First-principles data

| compound | space group | case | method | remark | result |
|---|---|---|---|---|---|
| cation-terminated In0.5Ga0.5As(001)/Al2O3 heterostructure | - | O atom (bonded to 1 Si at 1.70 Å, 1 Al at 1.88 Å and 1 In at 2.36 Å; bonded to the added Si; 0.4 Å into the amorphous Al2O3 from the interface) at a Ga dangling bond (backed by two As and one O) with Si in place of the Ga (charge 0; 0.2 Å into the In0.5Ga0.5As from the interface) in a stack | r²SCAN ΔSCF on HSE06 geometries | atoms' shifts narrowly missed their lab check; one small model of the interface; the alloy is an ordered stand-in | oxygen 1s binding energy minus its average over the interior of the amorphous Al2O3 lacking the defect -0.20 eV |
| non-crystalline In-Zn oxide of metal composition In:Zn = 1:1 | - | O atom (neighbours Zn at 1.94 Å (which has 4 O), Zn at 2.02 Å (4 O), In at 2.17 Å (6 O), In at 2.47 Å (4 O); 3.9 Å from the defect) at an O vacancy holding one H (charge -1; as H on metal; the missing O was bonded to 1 In and 2 Zn; nearest metals Zn at 1.7 Å, In at 1.9 Å, Zn at 2.0 Å, Zn at 3.1 Å and Zn at 3.4 Å) | HSE06 ΔSCF on r²SCAN geometries | not checked against measurements; a learned potential made the glass; it may ionize in a larger cell; metals trap two of the electrons, and in HSE06 such forms are almost never as stable as charge +1; without the cell's charged background, about 0.2 eV higher per unit of positive charge | XPS chemical shift ΔEb of the O 1s level relative to its mean in the defect-free film -0.49 eV |
| Si4O5N2/Si(001) interface | - | O atom (bonded to 3 Si at 1.75 to 1.85 Å; 0.1 Å from the defect's centre; 0.3 Å into the amorphous Si4O5N2 from the interface) at an N vacancy (charge +1; 0.4 Å into the amorphous Si4O5N2 from the interface) in a stack | PBEsol ΔSCF on HSE06 geometries | atoms' shifts narrowly missed their lab check; one small model of the interface; atoms move off their sites | change in the same atom's O 1s binding energy on introducing the defect 1.77 eV; O 1s binding-energy shift excluding final-state screening, vs. the same atom with no defect 2.17 eV; core-hole screening contribution to the O 1s shift with respect to the same atom in the absence of the defect -0.40 eV |
| β-gallium(III) oxide | C2/m, monoclinic | hafnium replacing gallium paired with indium replacing gallium, charge +1, on the Ga site with 6 O at 1.94 to 2.07 Å, atom: O with 2 Ga at 1.88 to 2.12 Å, 1 Hf at 2.15 Å and 1 In at 2.19 Å, 2.1 Å from the defect | PBEsol ΔSCF on r²SCAN geometries | such values missed their lab check | O 1s binding energy shift with respect to the corresponding site in the pristine bulk 0.38 eV; O 1s BE shift referenced to the mean over O sites in the pristine host 0.49 eV |
| SiO2/Si(001) (model 3) | - | O atom (bonded to 2 Si at 1.62 to 1.65 Å with an angle of 134°; 3.0 Å from the defect's centre; 1.3 Å into the amorphous SiO2 from the interface) at a Si dangling bond (backed by three Si, a centre of the Pb family) with B in place of the Si (charge 0; 1.2 Å into the Si from the interface) in a stack | r²SCAN ΔSCF on HSE06 geometries | atoms' shifts narrowly missed their lab check; one small model of the interface | change in the same atom's O 1s binding energy on introducing the defect -0.02 eV |
| monoclinic hafnia | P21/c, monoclinic | strontium replacing hafnium paired with tantalum replacing hafnium, charge -1, atom: O with 1 Ta at 1.94 Å, 1 Hf at 1.99 Å and 1 Sr at 2.28 Å, 1.9 Å from the defect | PBEsol ΔSCF on r²SCAN geometries | such values missed their lab check | O 1s binding energy shift with respect to the corresponding site in the pristine bulk -0.25 eV; O 1s BE shift referenced to the mean over O sites in the pristine host -0.49 eV |
| cubic indium(III) oxide | - | gallium replacing indium paired with hafnium replacing indium, charge +1, on the In site with 6 O at 2.18 Å and the In site with 6 O at 2.13 to 2.23 Å, atom: O with 1 Hf at 2.06 Å, 1 Ga at 2.13 Å and 2 In at 2.28 to 2.29 Å, 2.1 Å from the defect | r²SCAN ΔSCF | such values missed their lab check | O 1s XPS chemical shift relative to the defect-free host 0.41 eV; O 1s initial-state CLS vs. defect-free bulk 0.34 eV; screening contribution to the O 1s binding-energy shift with respect to the pristine crystal 0.07 eV |
| Al2O3 on Si(001) | - | O atom (bonded to 3 Al at 1.76 to 1.99 Å; 2.4 Å from the defect's centre; 5.1 Å into the amorphous Al2O3 from the interface) at an O vacancy (charge 0; 6.7 Å into the amorphous Al2O3 from the interface) in a stack | HSE06 ΔSCF | atoms' shifts narrowly missed their lab check; one small model of the interface; includes a wider rearrangement of the stack | oxygen 1s binding energy minus its average over the interior of the amorphous Al2O3 lacking the defect -0.51 eV |
| AlN(0001) with 75% OH and 25% H2O on the top-layer Al sites | - | O atom (in a molecule with no bond to the surface; bonded to 3 H; donating 3 H bonds to O) of intact adsorbed H2O, coverage 1.00 per nm² | r²SCAN ΔSCF on r²SCAN+rVV10 geometries | not checked against measurements; the slab has an unscreened polarization field; the surface is metastable, as it has a lower form | shift in O 1s core ionisation energy relative to oxygen attached to 2 H in H2O gas -1.75 eV; initial-state part of BE(O 1s) − BE(1s of O bonded to 2 H in H2O gas) 0.54 eV; final-state term of ΔBE(O 1s) vs. gas-phase H2O (reference O bonded to 2 H) -2.29 eV |
| (100)-oriented orthorhombic Hf0.5Zr0.5O2 on amorphous SiO2 | - | O atom (bonded to 1 Si at 1.61 Å, 1 Zr at 2.17 Å and 1 Hf at 2.49 Å; 2.9 Å from the defect's centre; 0.2 Å into the amorphous SiO2 from the interface) at an O vacancy with added Cl (charge 0; spin moment 1 μB; 0.6 Å into the orthorhombic Hf0.5Zr0.5O2 from the interface) in a stack | r²SCAN ΔSCF on HSE06 geometries | atoms' shifts narrowly missed their lab check; one small model of the interface; the alloy is an ordered stand-in; the mean of any spin-split line; includes this model's interface dipole | O 1s core-level shift vs. the average line in pristine orthorhombic Hf0.5Zr0.5O2 0.51 eV |
| (101)-oriented α-cristobalite SiO2 with surface concentrations of 2.4 × 10¹⁴ OSi(CH3)3/cm² and 2.4 × 10¹⁴ OH/cm² | - | O atom (in CH2O; bonded to C, and to Si of the surface; accepting an H bond from O) of reacted HCHO (turned into C2H5O (with CH3 from the slab, on Si)), coverage 0.61 per nm² | HSE06 ΔSCF on r²SCAN+rVV10 geometries | not checked against measurements; one of several forms of this termination; other products may be lower | ΔBE(O 1s) vs. O bonded to C in HCHO(g) -2.29 eV |
| antiferrodistortive STO | - | gold replacing titanium, charge +1, atom: O with 1 Au at 1.98 Å, 1 Ti at 2.01 Å and 4 Sr at 2.58 to 3.00 Å, 2.0 Å from the defect | r²SCAN ΔSCF | such values missed their lab check | O 1s binding energy shift with respect to the corresponding site in the pristine bulk 0.56 eV; O 1s BE shift referenced to the mean over O sites in the pristine host 0.55 eV; O 1s initial-state CLS vs. the equivalent site in defect-free bulk 0.74 eV; ΔEB(O 1s) due to final-state effects (vs. the same site in the pristine host) -0.18 eV |
| monoclinic zirconium dioxide | - | chlorine replacing oxygen, charge +3, on the O site with 3 Zr at 2.05 to 2.16 Å, atom: O with 1 Cl at 1.80 Å and 3 Zr at 2.21 to 2.39 Å, 1.8 Å from the defect | PBEsol ΔSCF on r²SCAN geometries | such values missed their lab check; metastable, as the same atoms form a lower defect | O 1s binding energy shift with respect to the corresponding site in the pristine bulk 1.94 eV; O 1s BE shift referenced to the mean over O sites in the pristine host 1.71 eV |
| non-crystalline In-Zn oxide of metal composition In:Zn = 2:1 | - | O atom (neighbours In at 2.13 Å (which has 6 O), In at 2.13 Å (4 O), In at 2.17 Å (5 O), In at 2.39 Å (6 O); 2.36 Å from the defect) at an O vacancy (charge 0; the missing O was bonded to 3 In; nearest metals In at 1.6 Å, In at 2.0 Å, In at 2.1 Å, Zn at 3.6 Å and Zn at 3.6 Å) | r²SCAN ΔSCF | not checked against measurements; a learned potential made the glass | XPS chemical shift ΔEb of the O 1s level relative to its mean in the defect-free film 0.05 eV |
| amorphous In-Zn oxide (In:Zn = 1:5) | - | O atom (neighbours Zn at 1.91 Å (which has 4 O), Zn at 1.96 Å (4 O), Zn at 2.02 Å (4 O), Zn at 2.02 Å (3 O); 2.6 Å from the defect) at an O vacancy holding one H (charge -1; as H on metal; the missing O was bonded to 4 Zn; nearest metals Zn at 1.7 Å, Zn at 1.8 Å, Zn at 1.9 Å, Zn at 2.1 Å and Zn at 3.2 Å) | LAK ΔSCF on r²SCAN geometries | not checked against measurements; a learned potential made the glass; it may ionize in a larger cell; metals trap two of the electrons, and in HSE06 such forms are almost never as stable as charge +1; without the cell's charged background, about 0.2 eV higher per unit of positive charge | XPS chemical shift ΔEb of the O 1s level relative to its mean in the defect-free film -0.16 eV |
| a-HfO2/a-InGaZnO4 stack | - | O atom (bonded to 1 H at 0.98 Å and 2 Ga at 1.86 to 1.90 Å; bonded to the added H; 4.2 Å into the amorphous InGaZnO4 from the interface) at a Ga vacancy with added 2 H (charge +2; spin moment 1 μB; 2.3 Å into the amorphous InGaZnO4 from the interface) in a stack | HSE06 ΔSCF | atoms' shifts narrowly missed their lab check; one small model of the interface; the mean of any spin-split line; includes a wider rearrangement of the stack; atoms move off their sites | oxygen 1s binding energy minus its average over the interior of the amorphous InGaZnO4 lacking the defect 2.11 eV |